Computed values

We ran DFT-PBEsol on BaK2O4Sn in C2/m ((100)-plane biaxial strain: +3.6%, cell clamped out of plane) and found that its mean distance to the nearest neighbour is 2.323 Å, its shortest distance from Sn to its first shell of neighbours is 2.064 Å and its longest distance from Sn to its first shell of neighbours is 2.279 Å.
We ran DFT-PBE on FeNiO2 in C2/m (+2% biaxial strain in the (100) plane, other dimensions held) and found that its mean distance to the nearest neighbour is 2.107 Å, its shortest distance from O to its first shell of neighbours is 2.098 Å and its longest distance from O to its first shell of neighbours is 2.188 Å.